interstitial H near the interface of SiO2 on the polar faces of GaN, 3.4 Å into the amorphous SiO2 from interface 2, the N face, (000-1), of GaN against SiO2, bonded to 1 O at charge +1, bonded to 1 Ga at charge -1, Fermi level at the VBM of GaN, against H2 molecules; DFT (r2SCAN) (remark: one site in one model; includes a wider rearrangement of the stack; not checked against measurements); formation energy (charge -1): 2.73 eV
low-density amorphous structure of InGaZnO4 at 5.24 grams per cubic centimetre, O atom (bonded to 2 Ga and 2 Zn; 2.84 Å from the defect) at an O vacancy holding one H (charge +1; as H on metal; the missing O was bonded to 2 Ga and 1 Zn; nearest metals Ga at 1.8 Å, Zn at 2.0 Å, Ga at 2.7 Å, Zn at 3.1 Å and Zn at 3.6 Å); DFT (r2SCAN) (remark: such values missed their lab check; a learned potential made the glass); quadrupole coupling C_Q of ¹⁷O: 2.39 MHz; field-gradient asymmetry η: 0.66
Ta2N [P-31m], Au on Ta's site; optB86b-vdW on r2SCAN geometries (remark: not checked against measurements); solution energy (against bulk Au and bulk Ta): 3.32 eV
W(001)/o-Hf0.5Zr0.5O2/W(001) capacitor with an excess of 6.0 O/nm², O atom (bonded to 2 W at 2.03 to 2.17 Å and 2 Zr at 2.13 to 2.20 Å; 2.4 Å from the defect's centre; 1.5 Å outside the electrode's outer plane that the polarization points towards) at interstitial H (0.4 Å outside the electrode's outer plane that the polarization points towards) in a stack; PBEsol ΔSCF on r2SCAN geometries (remark: atoms' shifts narrowly missed their lab check; one small model of the interface; the stack has a lower, rebuilt form; the shift's zero is unsure by a few tenths of an eV); core-level O 1s binding-energy shift (relative to the mean line 3 to 5.5 Å from the metal in the orthorhombic Hf0.5Zr0.5O2 without the defect): 0.25 eV; initial-state part of the O 1s shift (relative to the mean line 3 to 5.5 Å from the metal in the orthorhombic Hf0.5Zr0.5O2 without the defect): 0.77 eV; final-state (screening) part of the O 1s shift (relative to the mean line 3 to 5.5 Å from the metal in the orthorhombic Hf0.5Zr0.5O2 without the defect): -0.52 eV
amorphous Si3N4 with 4.3×10¹⁴ cm⁻² NH2 and 4.3×10¹⁴ cm⁻² NH, reaction [C2H3O2]* + Ru(PhEt)(Et-chd) → [C2H3O2]Ru(PhEt)* + Et-chd (Ru(PhEt)(Et-chd) = (1-ethyl-1,4-cyclohexadiene)(ethylbenzene)ruthenium) at a full inhibitor layer of acetic acid (bound by AcOH + NH2* → C2H3O2* + NH3; 4.3 per nm²), A = 1.16 nm², P = 10 Pa; transition-state theory on HSE06-D3(BJ)//r2SCAN+rVV10 (remark: not checked against measurements; crowded by its periodic images; from a constrained structure, not a true saddle; its edge-sharing tetrahedra may be unusually reactive; one patch of a glass that a learned potential made; the products lie above the transition state; the slab has a lower form; with estimated vibrations); log10 of the net rate per site in s⁻¹, ignoring competing reactions (150 °C): -20.4; log10 of the net rate per site in s⁻¹, ignoring competing reactions (250 °C): -16.4; log10 of the net rate per site in s⁻¹, ignoring competing reactions (350 °C): -13.7
gaseous S2, name: disulfur; binary-encounter-Bethe (BEB) theory on Hartree-Fock orbitals with an ωB97M-V threshold (remark: not checked against measurements); total electron-impact ionization cross section at 10 eV: 0.106 Å²; total electron-impact ionization cross section at 12 eV: 0.589 Å²; total electron-impact ionization cross section at 15 eV: 1.60 Å²; total electron-impact ionization cross section at 20 eV: 3.37 Å²; total electron-impact ionization cross section at 30 eV: 5.52 Å²; total electron-impact ionization cross section at 50 eV: 6.96 Å²
amorphous ternary oxide containing indium and gallium in a mole ratio of 1 to 1, In atom (bonded to 5 O at 2.09 to 2.17 Å), defect-free quenched configuration #4; HSE06 on r2SCAN geometries (remark: such values missed their lab check, which had only other elements; a learned potential made the glass); quadrupole coupling C_Q of ¹¹⁵In: 268 MHz
Cu [Fm-3m], Zr-O pair (Zr on Cu's site and interstitial O), 108-site supercell; RPBE on rescaled r2SCAN geometries (remark: not checked against measurements); binding energy (of the most stable configuration found, positive if they attract): 1.167 eV
Ag_Sc at the Σ5 (210)[001] STGB in L1₂ Al3Sc, 1 solute atom per 1.12 nm²; DFT (r2SCAN) (remark: not checked against measurements); Rice-Wang change in the work of separation per solute atom (negative if embrittling) (solute at its most stable site on either fracture surface): -0.26 eV; change in the work of separation per area (solute at its most stable site on either fracture surface): -0.04 J/m²; free-surface segregation energy from a substitutional site in bulk Al3Sc (negative if bound) (solute at its most stable site on either fracture surface): -1.32 eV
SiBrCl3(ads) → SiBrCl2(ads) + Cl(ads) on Si-terminated Mo3Si(110); RPBE//rev-vdW-DF2 (remark: DFT didn't follow the whole path); energy of the transition state relative to the gas-phase reactant: 0.78 eV
gas-phase dissociative ionization e⁻ + AlCpMe2 → AlCpMe + CH3⁺ + 2 e⁻; B2GP-PLYP-D3(BJ)//ωB97X-D3(BJ) (remark: not checked against measurements); thermochemical threshold energy at 0 K: 13.01 eV
self-trapped-hole peroxide state (q = +2) in a-In-Ga-Zn-O with In:Ga:Zn = 5:1:6, Fermi level at the conduction band minimum, against the perfect film; DFT (r2SCAN) (remark: a learned potential made the glass; not checked against measurements, and a related check on crystals missed); standard deviation over sites at the top of the valence band of the formation energy (charge +2): 0.26 eV
gaseous TiH2F⁻, anion of: fluorodihydridotitanium; ωB97M-V//ωB97X-D3(BJ); ground-state spin multiplicity: 3
the Σ29 (423)[11-2] symmetric tilt grain boundary in CsCl-type RhAl; DFT (r2SCAN) (remark: not checked against measurements); grain boundary energy: 1.609 J/m²; excess volume per area: 0.40 Å
CH2NH(ads) → CH2N(ads) + H(ads) on Si-terminated NbSi2(10-12); rev-vdW-DF2 (remark: this method missed its lab check; the surface itself rearranges); activation barrier from the adsorbed reactant: 0.87 eV; energy of the transition state relative to the gas-phase reactant: -1.05 eV
4H-SiC, Mo-for-C substitution, 4H, neutral Mo_C(h), relaxed off-center, Mo_i–V_C-like; hybrid DFT (HSE06) (remark: from a small supercell, whose images affect the defect strongly); on-site force constant of Mo (softest direction): 21.5 eV/Å²; on-site force constant of Mo (intermediate direction): 32.9 eV/Å²; on-site force constant of Mo (stiffest direction): 42.1 eV/Å²
the gas-phase dissociation GaEt2Cl → GaEt2 + Cl; r2SCAN-D4//ωB97X-D3(BJ) (remark: not checked against measurements); bond dissociation energy at 0 K: 4.69 eV
In-doped layered hexagonal GaN (41.7% of cation sites, layers held flat), zero external stress, random alloy modelled by one Ga28In20N48 SQS; HSE06 on r2SCAN+rVV10 geometries (remark: not checked against measurements); energy relative to the wurtzite phase: 409.9 meV per formula unit
intermetallic Li2AuBi [F-43m], DFT-r2SCAN optimised crystal structure; r2SCAN with spin–orbit coupling + Boltzmann transport with a constant relaxation time (remark: the same calculation in r2SCAN missed its lab check on Hall coefficients for a constant mean free path; the lattice has imaginary phonons at 295 K in one or more functionals); ordinary weak-field Hall coefficient at 295 K (negative if electron-like): -42.8 ×10⁻¹⁰ m³/C
a 2-atom Ir cluster on TiN(111), with a full layer of O in the places of the next N, and H on one O in three; r2SCAN+rVV10 (remark: an idealized termination; this method missed its lab check; reactions weren't searched for, so a lower one may exist); energy of a form that breaks surface bonds, relative to the lowest intact form: -3.14 eV
gas-phase silyl group transfer between Al(C2H5)3 and Si2H6 producing Al(C2H5)2(SiH3) and SiH3CH2CH3; ωB97M-V//ωB97X-D3(BJ); Eckart tunneling factor at the highest transition state (100 °C): 1.1; Eckart tunneling factor at the highest transition state (200 °C): 1; Eckart tunneling factor at the highest transition state (300 °C): 1; Eckart tunneling factor at the highest transition state (400 °C): 1
wurtzite Al0.67Sc0.33N with Y on 8.33% of the cation sites, (0001) film at -3% biaxial strain, one quasi-random Al28Sc16Y4N48 cell; r2SCAN+rVV10; mean Bader charge of Al: 2.49 e; mean Bader charge of Sc: 1.86 e; mean Bader charge of Y: 1.95 e; mean Bader charge of N: -2.24 e
corundum (Al2O3), P-for-O substitution, net magnetization 0 μB (q = +1), 1 μB (q = 0); DFT (r2SCAN) (remark: a lower electronic state was found; such values missed their lab check); emission width at 0 K (electron capture at charge +1): 0.83 eV; emission width at 0 K (hole capture at charge 0): 0.55 eV
the gas-phase dissociative ionization e⁻ + InEtCl2 → InEtCl⁺ + Cl + 2 e⁻; B2GP-PLYP-D3(BJ)//ωB97X-D3(BJ) (remark: not checked against measurements); thermochemical threshold energy at 0 K: 10.65 eV
amorphous In-Ga-Zn oxide (In:Ga:Zn = 5:1:3), O atom (bonded to 1 In and 3 Zn; 2.54 Å from the defect) at interstitial H (charge -1; as H on metal; nearest metals Zn at 1.7 Å, In at 1.7 Å, Zn at 2.5 Å, In at 3.1 Å and In at 3.3 Å); HSE06 on r2SCAN geometries (remark: such values missed their lab check; a learned potential made the glass; usually not the lowest form at this charge); quadrupole coupling C_Q of ¹⁷O: 2.78 MHz
the reaction AlH(CH3)F* → Al(CH3)F* + H* on Al-terminated γ-TiAl(110); harmonic transition-state theory on RPBE//rev-vdW-DF2; log10 of the forward rate constant in s⁻¹ (200 °C): 12.6; log10 of the forward rate constant in s⁻¹ (300 °C): 12.6; log10 of the forward rate constant in s⁻¹ (400 °C): 12.7; log10 of the backward rate constant in s⁻¹ (300 °C, per site at unit coverages): 8.4; log10 of the reaction probability per collision from the gas (300 °C): 0.0
free-standing (101) slab of polar orthorhombic (Pca21) HfO2 with 8 cation layers, polar axis along c, 1 O replaced by NH on each surface per 36 Å² cell; r2SCAN+rVV10 (remark: not checked against measurements; it may have no barrier to the lower form; only metastable); mean bond length in cation layer 7 (counted from the polarization's positive face): 2.128 Å; mean bond length in cation layer 8 (counted from the polarization's positive face): 2.072 Å
F_O at the 90° head-to-tail (101) DW in tetragonal PbTiO3, net defect charge +1, site x = 0, y = 0.5, z = 0.5 in the nonpolar parent's cell, 89 Å² of domain boundary per defect; r2SCAN on r2SCAN+rVV10 geometries (remark: not checked against measurements; a lower bound); barrier for the same area of wall without the defect: 0.047 eV
H-containing amorphous SiOCN (11 at.% H, simulated as Si40O40N18C10H14), reaction Si-N + HF → Si-F + H-N of one molecule with one Si-N bond, at an individual 1.73 Å Si–N linkage chosen for a low-lying transition state, target Si bearing 2 O, 1 N and 1 C, departing N shared by 3 Si at 107° and 135° to that linkage; r2SCAN+rVV10 (remark: the glass is a bond-switching model; the highest of 2 saddles; the attacked bond doesn't fully break); calculated gap of the cell at Γ (at the transition state): 4.79 eV
gas-phase dissociative ionization e⁻ + GeMe3(NCO) → GeMe2(NCO)⁺ + CH3 + 2 e⁻; r2SCAN-D4//ωB97X-D3(BJ) (remark: not checked against measurements); thermochemical threshold energy at 0 K: 10.03 eV
cyclo[C(CH)CCCHCH](ad) → CHCCHCHCC(ad) on IrSi(011) (Si-terminated, axes b < a < c); rev-vdW-DF2 (remark: this method missed its lab check; the barrier may be too low, as DFT didn't follow the whole path); activation barrier from the adsorbed reactant: 1.98 eV
the reaction CN* → C* + N* on Al/Co-terminated CoAl(110); rev-vdW-DF2 (remark: this method missed its lab check); activation barrier from the adsorbed reactant: 1.96 eV